Simulation summary

According to PBEsol, with HSE06's band energies, mercury cadmium sulfide (HgCd2S3) (Cc, No. 9) has an acoustic phonon contribution to electron resistivity (to the nearest 5%) of 0.00 %, an electron transport relaxation time τe of 54 fs, a μn from full matrix elements, maximum over axes of 650 cm²/Vs, a magnitude of the thermoelectric power α for electron doping of 10¹⁸ cm⁻³ within that model of 210 uV/K, an electron density-of-states effective mass (HSE06) of 0.14 m0 and an acoustic scattering fraction of the p-type resistivity ρac/ρ (nearest 5%) of 10 %.
At the PBEsol, with HSE06's band energies level, strontium titanium nitride (SrTiN2) (P4/nmm, No. 129) shows an acoustic phonon contribution to electron resistivity (to the nearest 5%) of 5 %, an electron transport relaxation time τe of 32 fs, a μn from full matrix elements, maximum over axes of 280 cm²/Vs, a magnitude of the thermoelectric power α for electron doping of 10¹⁸ cm⁻³ within that model of 410 uV/K, an electron density-of-states effective mass (HSE06) of 0.99 m0 and an ab-plane electron mobility μe for tetragonal, trigonal or hexagonal symmetry of 280 cm²/Vs.
At the PBEsol, with HSE06's band energies level, strontium gold oxide (SrAuO2) (C2/m, No. 12) shows an acoustic phonon contribution to electron resistivity (to the nearest 5%) of 0.00 %, an electron transport relaxation time τe of 11 fs, a μn from full matrix elements, maximum over axes of 54 cm²/Vs, a magnitude of the thermoelectric power α for electron doping of 10¹⁸ cm⁻³ within that model of 460 uV/K, an electron density-of-states effective mass (HSE06) of 1.11 m0 and an electron weighted mobility μw (mobility × DOS mass^(3/2)) of 40 cm²/Vs.